crystal	symmetry	system	method	computed energy gap [eV]	experiment
R-niobium(V) oxide	-	-	PW91	2.13	Nb2O5 (U3O8 type): band gap = 3.3 eV
TaVO5	P21/m	at 3 GPa	GGA-PBEsol	1.57	-
cubic PTO	Pm-3m	-	PBE0	3.41	-
Ti4MoN5	C2/m	-	DFT-LDA	0.00	-
Al2YSc3O9	P3m1	-	HSE	4.49	-
NaAu2Cu2P4	P-3m1	-	GGA-PBEsol	0.00	-
WZ gallium arsenide	-	-2.4% axial strain in the [1-100] direction	PBEsol+D3(BJ)	0.54	unstrained GaAs (zincblende, F-43m): band gap = 1.4 eV
rutile tin dioxide	-	-	HSE	2.43	band gap = 3.7 eV (n-type)